Simulation summary

## tetragonal N$_{3}$Nd$_{3}$OSr [P4/mmm, #123]
r2SCAN results
remark: 4f moments left out
magnetic moment: 0.00 μB/atom

## tetragonal Ag$_{2}$BaGeSn [I4mm, #107]
PBEsol results
formation energy: -0.40 eV/atom

## hexagonal CGaNbZr [P$\bar{6}$m2, #187]
r2SCAN results
formation energy: -0.72 eV/atom

## Na2ZnO2 [P21/c]
Boltzmann equation in r2SCAN results
share of the lattice thermal conductivity that is tunnelling between modes at 300 K by the Boltzmann equation in r2SCAN: 20 %
mean lattice thermal conductivity at 300 K by the Boltzmann equation in r2SCAN: 2.90 W/(m K)

## tetragonal Cu$_{4}$KS$_{3}$ [P4/mmm, #123]
r2SCAN, from the optical spectrum results
plasma energy of the free electrons: 2.23 eV

## trigonal CdMgP$_{2}$Sr [P3m1, #156]
a calculation of masses (PBEsol's bands fitted to HSE06's, without spin-orbit coupling) results
complexity factor of the electrons in HSE06: 7.6
density-of-states mass of the electrons in HSE06: 1.47 mₑ
electron mass in HSE06, in the lightest direction: 0.28 mₑ
electron mass in HSE06, in the heaviest direction: 1.63 mₑ
least vertical distance from the electrons' band to the next, near its edge, in HSE06: 0.80 eV
assured complexity factor of the electrons in HSE06: 1.1

## orthorhombic LiMoNaO$_{4}$ [I2$_{1}$2$_{1}$2$_{1}$, #24], spin-restricted
r2SCAN results
theoretical band gap: 4.61 eV

## rhombohedral HoIn$_{3}$Te$_{4}$ [R$\bar{3}$m, #166]
r2SCAN results
remark: 4f moments left out
magnetic moment: 0.00 μB/atom

## NbCu4Cd [F-43m]
r2SCAN results
formation energy: 0.11 eV/atom

## BaYCuTe3 [Cmcm]
r2SCAN+rVV10 results
density: 6.03 g/cm³
energy above competing phases: -34 meV/atom
cohesive energy: 4.52 eV/atom

## cubic Ba$_{2}$O$_{6}$PbTi [Fm$\bar{3}$m, #225]
r2SCAN results
change of the mean refractive index with pressure: -6.63 10⁻³ per GPa
largest stress-optic coefficient: 4.71 per TPa
largest acousto-optic figure of merit for longitudinal sound: 5.66 10⁻¹⁵ s³/kg
largest Brillouin figure n⁷p²/ρv: 246.7 10⁻⁹ m² s/kg

## cubic LaY [Fd$\bar{3}$m, #227]
isotropic Eliashberg theory in PBEsol results
superconducting temperature by isotropic Eliashberg theory: 6.3 K
experiment: LaY (phase not stated): superconducting temperature 1.7 K

## MnGe3Te4 [R3m]
r2SCAN results
volume: 26.8 Å³/atom

## orthorhombic Cu$_{2}$Te$_{3}$Th [Cmcm, #63]
r2SCAN+rVV10 results
magnetic moment: 0.00 μB/atom

## monoclinic AcO$_{4}$Ta [C2/c, #15]
r2SCAN results
bulk modulus: 104 GPa

## La4Pt2Au [Fdd2]
r2SCAN, from the Fermi surface results
mean plasma frequency: 1.66 eV

## monoclinic B$_{2}$CsNbO$_{6}$ [Cm, #8]
r2SCAN, of the electrons alone, at long wavelengths results
refractive index: 1.794
birefringence: 0.086

## tetragonal GeNaPd [P4/nmm, #129]
a learned potential, on a structure that the potential relaxed and DFT didn't results
volume by a learned potential, on a structure that it relaxed and DFT didn't: 20.31 Å³ per atom
formation energy by a learned potential, on a structure that it relaxed and DFT didn't: -0.355 eV per atom
energy above rivals by a learned potential, on a structure that it relaxed and DFT didn't: 28 meV per atom

## rhombohedral rubidium trifluorocadmate (RbCdF$_{3}$) [R$\bar{3}$, #148]
r2SCAN results
volume: 19.0 Å³/atom

## cubic ordered Ba$_{0.5}$Sr$_{0.5}$Hf$_{0.5}$Zr$_{0.5}$O$_{3}$ [F$\bar{4}$3m, #216]
HSE06 results
volume: 14.4 Å³/atom

## trigonal bismuth thioiodide (BiSI) [P3m1, #156]
r2SCAN, of the electrons alone, at long wavelengths results
birefringence: 0.738
refractive index: 2.891

## cubic ordered Sr$_{0.5}$Ca$_{3.5}$Pd [Fm$\bar{3}$m, #225]
r2SCAN, for the best-conducting or the mean polarisation results
energy of the lowest plasmon for the best-conducting or the mean polarisation: 4.57 eV

## HgCdS2 [C2/c]
r2SCAN+rVV10 results
theoretical band gap: 1.74 eV

## tetragonal NaRb$_{2}$Sb$_{2}$Y [P$\bar{4}$m2, #115], temperature: 300
self-consistent phonons (a learned potential corrected by r2SCAN+rVV10, on DFT's structure as the potential relaxed it when warm) results
lowest static frequency in the superlattice at 300 K by SCPH in a potential corrected to r2SCAN: 19 cm⁻¹
static frequency of the softest mode that doubles the cell at 300 K by SCPH in a potential corrected to r2SCAN: 19 cm⁻¹
static frequency of the lowest optical mode at Γ at 300 K by SCPH in a potential corrected to r2SCAN: 53 cm⁻¹
static frequency of the lowest optical mode at Γ, if it's polar, at 300 K by SCPH in a potential corrected to r2SCAN: 53 cm⁻¹
anharmonicity σ at 300 K by SCPH in a potential corrected to r2SCAN+rVV10: 0.23
volume at 300 K by SCPH in a potential corrected to r2SCAN: 38.31 Å³ per atom